According to SevenNet-0 (machine-learned potential), RuIrNi4Al2C [P4/mmm, no. 123] (under uniaxial strain of +2.4% in the [110] direction) has an energy relative to the unstrained cell of 3.451 meV/atom and a uniaxial stress, positive in tension of 3.816 GPa.
At the MACE-MPA-0 (machine-learned potential) level, BaLaMn2S5 [P4/mmm] (+0.75% biaxial strain in the (001) plane) shows an energy relative to the unstrained cell of 1.123 meV/atom and a mean in-plane stress, positive in tension of 1.048 GPa.
According to DFT-PBEsol, LaY3Hf4O14 [R-3m, no. 166] (biaxially strained by -1% in the (0001) plane) has an energy relative to the unstrained cell of 3.109 meV/atom and a mean in-plane stress, positive in tension of -3.642 GPa.
According to GFN1-xTB (tight binding), BeTe [F-43m] (-1.2% uniaxial strain along [110]) has an energy relative to the unstrained cell of 1.460 meV/atom and a uniaxial stress, positive in tension of -1.854 GPa.
According to SevenNet-0 (machine-learned potential), WCrNi6 [Pmm2] (+1% uniaxial strain along [010]) has an energy relative to the unstrained cell of 0.779 meV/atom and a uniaxial stress, positive in tension of 2.153 GPa.
According to DFT (LDA), GaAlPAs [Pmm2] (+2.25% biaxial strain in the (100) plane) has an energy relative to the unstrained cell of 11.16 meV/atom and a mean in-plane stress, positive in tension of 3.723 GPa.
According to SevenNet-0 (machine-learned potential), ordered Hf0.5Zr0.5IrCoIn [P-4m2, no. 115] (biaxially strained by -2.4% in the (001) plane) has an energy relative to the unstrained cell of 2.703 meV/atom and a mean in-plane stress, positive in tension of -1.182 GPa.
At the DFT-PBEsol level, TiTa2Ge6 [C222, no. 21] (under uniaxial strain of +2.4% in the [001] direction) (remark: doubtful) shows an energy relative to the unstrained cell of 9.417 meV/atom.
At the PET-OMat-S (machine-learned potential) level, ordered ZrIrAl1.5Ga0.5 [Cm, no. 8] (biaxially strained by +3% in the (010) plane) shows an energy relative to the unstrained cell of 15.18 meV/atom and a mean in-plane stress, positive in tension of 4.220 GPa.
At the DFT (r2SCAN) level, Fe3As2O8 [P-1] (+2% biaxial strain in the (001) plane, other dimensions held) (remark: doubtful: two programs disagree under PBEsol) shows an energy relative to the unstrained cell of 6.800 meV/atom.
According to DFT-PBEsol, ordered Ga0.5Al0.5Se [I4/mcm, no. 140] (biaxially strained by +0.5% in the (001) plane) has an energy relative to the unstrained cell of 0.175 meV/atom and a mean in-plane stress, positive in tension of 0.336 GPa.
According to PET-OMat-S (machine-learned potential), GaB2As3 [P6_3mc, no. 186] (biaxially strained by +0.5% in the (0001) plane) has an energy relative to the unstrained cell of 0.510 meV/atom and a mean in-plane stress, positive in tension of 0.962 GPa.
According to DFT-PBEsol, Ga3Al2N4Sb [Cm, no. 8] (biaxially strained by +3% in the (001) plane, cell otherwise fixed) (remark: doubtful) has an energy relative to the unstrained cell of 21.04 meV/atom.
At the r²SCAN+rVV10 level, TiMnTe4 [P-3m1, no. 164] (biaxially strained by -1.5% in the (0001) plane) (remark: doubtful) shows an energy relative to the unstrained cell of 2.989 meV/atom and a mean in-plane stress, positive in tension of -1.018 GPa.
At the PET-OMat-S+D3(BJ) (machine-learned potential) level, W2TiS5Te [Cm, no. 8] (biaxially strained by +1% in the (001) plane) shows an energy relative to the unstrained cell of 1.246 meV/atom and a mean in-plane stress, positive in tension of 1.029 GPa.
According to PET-OMat-S (machine-learned potential), Y4ZnPdAu2Al8 [Cm] (-3% uniaxial strain along [001]) has an energy relative to the unstrained cell of 7.842 meV/atom and a uniaxial stress, positive in tension of -4.323 GPa.
According to PET-OMat-S (machine-learned potential), In7PAs4Sb2 [R3m, no. 160] (biaxially strained by +4.5% in the (10-10) plane, cell otherwise fixed) has an energy relative to the unstrained cell of 37.35 meV/atom and a mean in-plane stress, positive in tension of 3.846 GPa.
According to SG4, ordered Si0.5Sn0.5 [P-3m1, no. 164] (under uniaxial strain of +1% in the [11-20] direction) has an energy relative to the unstrained cell of 0.816 meV/atom and a uniaxial stress, positive in tension of 0.976 GPa.
According to DFT-PBEsol, Ga7N2P2As3 [R3m, no. 160] (under +3.6% shear between [0001] and [1-100]) has an energy relative to the unstrained cell of 3.251 meV/atom and a shear stress of 1.573 GPa.
According to PET-OMat-S (machine-learned potential), FeCo8 [I4/mmm, no. 139] (+2% strain along [100], no Poisson relaxation) has an energy relative to the unstrained cell of 4.159 meV/atom and a uniaxial stress, positive in tension of 5.890 GPa.
According to MACE-MPA-0 (machine-learned potential), CoNiP [P4/nmm] (-3% biaxial strain in the (100) plane) has an energy relative to the unstrained cell of 19.34 meV/atom and a mean in-plane stress, positive in tension of -10.27 GPa.
According to DFT-PBEsol, β-MgMoO4 (under uniaxial strain of +1.5% in the [100] direction) has an energy relative to the unstrained cell of 0.859 meV/atom and a uniaxial stress, positive in tension of 1.544 GPa.
At the DFT (r2SCAN) level, Hg5S3Se2 [Cm] (+0.8% uniaxial strain along [010]) shows an energy relative to the unstrained cell of 0.212 meV/atom and a uniaxial stress, positive in tension of 0.316 GPa.
At the DFT (r2SCAN) level, Ag12CuIn3 [P4/mmm] (+1.2% uniaxial strain along [110]) (remark: doubtful) shows an energy relative to the unstrained cell of 0.876 meV/atom.